Relaxed structures from a DFT study of the reaction Si2H6* + Cl* → SiH3SiH2* + HCl* on Si-terminated tetragonal MoSi2(112) precovered with 4.8 Cl per nm²

They can include metastable forms and reference structures, such as a clean host or a free molecule. Learned potentials proposed many of the starting structures, and made any amorphous part.

A slab (Cl6Mo24Si60), relaxed in rev-vdW-DF2 with the first 48 atoms held:
90
Lattice="12.8556 0 0 -3.222 9.6417 0 0 0 27.5" pbc="T T F"
Si 3.178 3.18 6
Si 9.606 3.18 6
Si -0.039 6.394 6
Si 6.389 6.394 6
Si 3.172 9.608 6
Si 9.6 9.608 6
Si 5.609 2.397 6.673
Si 12.036 2.397 6.673
Si 2.392 5.611 6.673
Si 8.82 5.611 6.673
Si -0.825 8.825 6.673
Si 5.603 8.825 6.673
Mo 1.581 1.583 7.321
Mo 8.009 1.583 7.321
Mo 4.793 4.797 7.321
Mo 11.22 4.797 7.321
Mo 1.576 8.011 7.321
Mo 8.004 8.011 7.321
Si 3.982 0.769 7.968
Si 10.41 0.769 7.968
Si 0.765 3.983 7.968
Si 7.193 3.983 7.968
Si 3.977 7.197 7.968
Si 10.404 7.197 7.968
Si 3.196 3.199 8.641
Si 9.624 3.199 8.641
Si -0.02 6.413 8.641
Si 6.407 6.413 8.641
Si 3.191 9.627 8.641
Si 9.619 9.627 8.641
Mo 5.597 2.385 9.289
Mo 12.024 2.385 9.289
Mo 2.38 5.599 9.289
Mo 8.808 5.599 9.289
Mo -0.836 8.813 9.289
Mo 5.591 8.813 9.289
Si 1.57 1.571 9.937
Si 7.997 1.571 9.937
Si 4.781 4.785 9.937
Si 11.209 4.785 9.937
Si 1.564 7.999 9.937
Si 7.992 7.999 9.937
Si 4 0.787 10.609
Si 10.428 0.787 10.609
Si 0.784 4.001 10.609
Si 7.212 4.001 10.609
Si 3.995 7.215 10.609
Si 10.423 7.215 10.609
Mo -0.02 6.414 11.247
Mo 3.179 9.614 11.239
Mo 3.197 3.189 11.266
Mo 9.619 3.193 11.254
Mo 6.403 6.407 11.251
Mo 9.608 9.629 11.252
Si 12.048 2.398 11.848
Si 5.594 8.856 11.844
Si 2.412 5.611 11.851
Si 8.816 5.615 11.859
Si -0.828 8.823 11.861
Si 5.605 2.392 11.996
Si 4.812 4.807 12.714
Si 11.217 4.795 12.745
Si 1.576 8.012 12.743
Si 8.007 8.006 12.737
Si 1.574 1.591 12.762
Si 7.987 1.587 12.756
Mo 0.781 4.012 13.12
Mo 4 7.233 13.148
Mo 10.429 7.224 13.12
Mo 3.988 0.759 13.159
Mo 10.455 0.806 13.16
Mo 7.27 4.055 13.176
Si 9.635 3.178 13.818
Si 3.122 3.31 13.837
Si -0.087 6.405 13.821
Si 6.394 6.388 13.826
Si 3.195 9.633 13.84
Si 9.595 9.609 13.832
Si 5.718 8.804 14.306
Si -0.792 2.503 14.46
Si 8.947 5.656 14.46
Si 2.26 5.814 14.451
Si -0.849 8.905 14.481
Si 4.709 1.951 15.128
Cl 6.445 3.238 15.449
Cl 2.369 5.804 16.54
Cl -0.764 2.477 16.551
Cl 8.886 5.626 16.553
Cl -0.977 8.667 16.556
Cl 4.188 1.813 17.114
